Calculated properties

Task: estimate the DFT-LDA result for a neutral Ge vacancy defect in GeSb2Te4 (R-3m, No. 166) (relative to the pure elements, supercell of 28 atoms) (remark: doubtful: it includes the strain energy of another functional's geometry).
Answer: defect formation enthalpy ΔH_f 1.01 eV

Task: estimate the MACE-MPA-0 (machine-learned potential) result for a neutral N vacancy defect (site 8 of 8) in Ge2N8Si3Zr (Pm, No. 6) (relative to the pure elements, supercell of 42 atoms).
Answer: defect formation enthalpy ΔH_f 2.08 eV

Task: estimate the PBE+D4 result for a neutral Ba vacancy defect in BaS2 (C2/c, No. 15) (barium-rich, 24 atoms/cell) (remark: doubtful: it includes the strain energy of another functional's geometry).
Answer: defect formation enthalpy ΔH_f 6.37 eV

Task: estimate the DFT (PBE) result for a neutral S-on-W antisite (site 1 of 2) in MoS8SnW2 (P3m1, No. 156) (relative to the pure elements, supercell of 36 atoms) (remark: doubtful: it includes the strain energy of another functional's geometry).
Answer: defect formation enthalpy ΔH_f 5.40 eV

Task: estimate the DFT (PBEsol) result for a neutral O vacancy defect (site 2 of 2) in anhydrite (CaO4S) (Cmcm, No. 63) (relative to the pure elements, supercell of 36 atoms).
Answer: defect formation enthalpy ΔH_f 3.13 eV

Task: estimate the optB88-vdW result for a neutral Ge vacancy defect (site 3 of 5) in Ge7Sn (Amm2, No. 38) (tin-rich, 32 atoms/cell) (remark: doubtful: it includes the strain energy of another functional's geometry).
Answer: defect formation enthalpy ΔH_f 0.50 eV

Q: What does DFT (r2SCAN) give for a neutral Nb-on-Ti antisite (11-fold site) in NbTi5 (P6/mmm, No. 191) (titanium-rich, 36 atoms/cell)?
A: The defect formation enthalpy ΔH_f is -0.05 eV.

Task: estimate the DFT (r2SCAN) result for a neutral W vacancy defect (site 2 of 2) in MgO8W2Zn (P2, No. 3) (relative to the pure elements, supercell of 24 atoms) (remark: doubtful: it includes the strain energy of another functional's geometry).
Answer: defect formation enthalpy ΔH_f 14.17 eV

Task: estimate the DFT (PBEsol) result for a neutral Al vacancy defect (site 5 of 6) in Al2AsSb (P1, No. 1) (relative to the pure elements, supercell of 24 atoms).
Answer: defect formation enthalpy ΔH_f 2.63 eV

Task: estimate the SevenNet-0 (machine-learned potential) result for a neutral Al-on-vanadium antisite in D022 Al3V (I4/mmm, No. 139) (vanadium-rich, 36 atoms/cell).
Answer: defect formation enthalpy ΔH_f 0.94 eV

Task: estimate the DFT (PBEsol) result for neutral Li at an interstitial site in GeSi5Sn6 (P1, No. 1) (relative to the pure elements, supercell of 24 atoms).
Answer: defect formation enthalpy ΔH_f -0.30 eV

Q: What does DFT (PBEsol) give for a neutral Bi-on-Sb antisite in Ag2BiLi4Sb (P4/nmm, No. 129) (relative to the pure elements, supercell of 32 atoms)?
A: The defect formation enthalpy ΔH_f is 0.30 eV.